First-principles data

crystal & symmetry & system & theory & result \\
\hline
RbK2LaI6 (rubidium potassium lanthanum iodide) & R3 & neutral I vacancy defect (v_{I}) (site 2 of 2), supercell of 30 atoms & r²SCAN+D4 & total magnetic moment per cell 0.999 Bohr magnetons; largest local spin magnetic moment μ_spin 0.295 Bohr magnetons \\
calcium titanate-type magnesium aluminum oxide & - & substitutional Co on the Mg site (Co_{Mg}), 1/6 substitution & DFT-LDA & total magnetic moment per cell 3 Bohr magnetons; largest local spin magnetic moment μ_spin 2.605 Bohr magnetons \\
Y-Pt-Zn compound Y2PtZn3 & Pmm2 & substitutional Al on the Zn site (Al_{Zn}) (next to 2 Pt and 1 Zn), 1/24 substitution & GGA-PBEsol & substitution energy E_sub -0.23 eV \\
Y-Au-Sn compound Y6Au5Sn & Cmmm & (0 1 0) face, 15.2 Å thin film & r²SCAN+D3(BJ) & vacuum work function 3.42 eV \\